DFT results

r²SCAN, with a whole hole gives Hf3GeO8 (P-43m) (element: O, hole: whole) an energy of the first inflection in the oxygen K-edge XANES in the full core-hole (FCH) approximation of 532.9 eV, a full-core-hole first-peak position in O 1s XAS of 533.3 eV, a cross-section σ at the first oxygen K-edge NEXAFS peak with a full 1s hole of 1.192 Mb and a position of the most intense feature in the oxygen K-edge spectrum calculated with a full 1s hole of 533.3 eV.